compound & method & remark & reaction energy (each species adsorbed separately) [eV] \\
\hline
CH2CNC* + O* -> CHCNC* + OH* on Ru (10-15) & optB88-vdW//rev-vdW-DF2 & not checked against measurements & 0.42 \\
MoO2(CH3)F* + H* -> MoO2F* + CH4* on Mo (110) & optB88-vdW//rev-vdW-DF2 & this method puts whole depositions too far uphill & 0.13 \\